1. the reaction AlH(CH3)2Br* → Al(CH3)2Br* + H* on Al-terminated γ-TiAl(110): RPBE//rev-vdW-DF2 (remark: a bond is so stretched that an adsorbate may be little more than its pieces; the saddle has no imaginary mode on a rigid slab) E_TS − E_IS, with the adsorbed reactant as initial state 0.00 eV
2. CoI2* → CoI* + I* on Al/Co-terminated CoAl(110): rev-vdW-DF2 (remark: this method missed its lab check) E_TS − E_IS, with the adsorbed reactant as initial state 0.41 eV
3. Ru(CH2CHCHCH2)(CO)(ads) → Ru(CH2CHCHCH2)(ads) + CO(ads) on Ru(0001): r2SCAN+rVV10//rev-vdW-DF2 (remark: the same calculation in rev-vdW-DF2 missed its lab check) E_TS − E_IS, with the adsorbed reactant as initial state 0.84 eV
4. loss of one F atom from adsorbed SiFI2 to the surface, forming SiI2* and F*, on Si-terminated WSi2(112) in the tetragonal phase: RPBE//rev-vdW-DF2 (remark: the surface itself rearranges) E_TS − E_IS, with the adsorbed reactant as initial state 0.82 eV
5. the reaction CHNH* → CH* + NH* on Cu(111): r2SCAN+rVV10//rev-vdW-DF2 (remark: the same calculation in rev-vdW-DF2 missed its lab check) E_TS − E_IS, with the adsorbed reactant as initial state 1.43 eV
6. MoCl* dissociation to Mo* and Cl* on the Mo(110) surface: optB88-vdW//rev-vdW-DF2 (remark: the same calculation in rev-vdW-DF2 missed its lab check) E_TS − E_IS, with the adsorbed reactant as initial state 0.09 eV
7. the reaction (Cp)* → CHCHCHCHCH* on Ni/Si-terminated NiSi(010) (axes b < a < c): r2SCAN+rVV10//rev-vdW-DF2 (remark: the same calculation in rev-vdW-DF2 missed its lab check; the barrier may be too low, as DFT didn't follow the whole path) E_TS − E_IS, with the adsorbed reactant as initial state 1.29 eV
8. dissociation of adsorbed CH2N into adsorbed HCN and H on Mo/N-terminated β-Mo2N(001): rev-vdW-DF2 (remark: this method missed its lab check) E_TS − E_IS, with the adsorbed reactant as initial state 0.44 eV
9. the reaction cyclo[CH(SiH3)CHCHCHCH]* → cyclo[CH(SiH2)CHCHCHCH]* + H* on Si-terminated IrSi(011) (axes b < a < c): RPBE//rev-vdW-DF2 (remark: it probably has a faster way to split; DFT didn't follow the whole path) E_TS − E_IS, with the adsorbed reactant as initial state 0.94 eV, saddle-point energy with respect to the gaseous reactant 0.50 eV
10. the reaction AlHCl2* → AlCl2* + H* on Al/Ni-terminated NiAl(110): RPBE//rev-vdW-DF2 E_TS − E_IS, with the adsorbed reactant as initial state 0.05 eV, saddle-point energy with respect to the gaseous reactant -1.12 eV
11. SiHI(ads) → SiH(ads) + I(ads) on Si-terminated CoSi2(111): optB88-vdW//rev-vdW-DF2 (remark: the same calculation in rev-vdW-DF2 missed its lab check) E_TS − E_IS, with the adsorbed reactant as initial state 0.42 eV
12. the reaction CHCHCHCCH* → CHCCHCHC* + H* on Si-terminated NbSi2(10-12): RPBE//rev-vdW-DF2 E_TS − E_IS, with the adsorbed reactant as initial state 1.04 eV
13. SiH3SiH2* → SiH3* + SiH2* step on the Ni-terminated (100) facet of δ-Ni2Si, indexed with b < a < c: r2SCAN+rVV10//rev-vdW-DF2 (remark: the same calculation in rev-vdW-DF2 missed its lab check; a bond is so stretched that an adsorbate may be little more than its pieces; the barrier may be too low, as DFT didn't follow the whole path) E_TS − E_IS, with the adsorbed reactant as initial state 0.41 eV
14. Ta(N(CH3)2)* → Ta* + N(CH3)2* on the Si-terminated TaSi2(10-12) surface: r2SCAN+rVV10//rev-vdW-DF2 (remark: the same calculation in rev-vdW-DF2 missed its lab check; the surface itself rearranges) E_TS − E_IS, with the adsorbed reactant as initial state 1.17 eV
15. conversion of the ring species cyclo[C(CH3)CH2CH2CH2CH2]* to cyclo[C(CH3)CH2CH2CH2CH]* with release of H* onto Rh(211): RPBE//rev-vdW-DF2 E_TS − E_IS, with the adsorbed reactant as initial state 0.04 eV
16. Al(C2H5)3(ads) → Al(C2H5)2(ads) + C2H5(ads) on θ-CuAl2(001) (Al termination, C2H5 precoverage 4.1 nm⁻²), 1.46 nm² cell: r2SCAN+rVV10//rev-vdW-DF2 (remark: the same calculation in rev-vdW-DF2 missed its lab check on clean surfaces' barriers; the surface itself rearranges; the layer rearranges into a higher form than its reference, and a lower one may exist; getting through the layer probably has a higher barrier) E_TS − E_IS, with the adsorbed reactant as initial state 0.34 eV
17. the reaction B2* → 2 B* on Ir(211): RPBE//rev-vdW-DF2 (remark: the saddle has no imaginary mode on a rigid slab; the barrier may be too low, as DFT didn't follow the whole path) E_TS − E_IS, with the adsorbed reactant as initial state 0.23 eV
18. reaction Si(CH3)2(N(CH3)2)* → N(CH3)2* + Si(CH3)2* on W(110): rev-vdW-DF2 (remark: this method missed its lab check) E_TS − E_IS, with the adsorbed reactant as initial state 0.68 eV
19. CH3CNCH3(ads) → CH3NCCH2(ads) + H(ads) on Al-terminated RuAl(100): r2SCAN+rVV10//rev-vdW-DF2 (remark: the same calculation in rev-vdW-DF2 missed its lab check) E_TS − E_IS, with the adsorbed reactant as initial state 1.60 eV
20. loss of one Br atom from adsorbed SiBr2I to the surface, forming SiBrI* and Br*, on Si-terminated MoSi2(112) in the tetragonal phase: optB88-vdW//rev-vdW-DF2 (remark: the same calculation in rev-vdW-DF2 missed its lab check; the saddle has no imaginary mode on a rigid slab) E_TS − E_IS, with the adsorbed reactant as initial state 0.17 eV
21. the reaction CH3CCH* → CH3CC* + H* on Si-terminated PtSi(011) (axes b < a < c): RPBE//rev-vdW-DF2 E_TS − E_IS, with the adsorbed reactant as initial state 1.85 eV, saddle-point energy with respect to the gaseous reactant 0.16 eV
22. reaction SiBr2Cl* → SiBrCl* + Br* on Si-terminated ZrSi2(021) (axes c < a < b): optB88-vdW//rev-vdW-DF2 (remark: the same calculation in rev-vdW-DF2 missed its lab check) E_TS − E_IS, with the adsorbed reactant as initial state 0.17 eV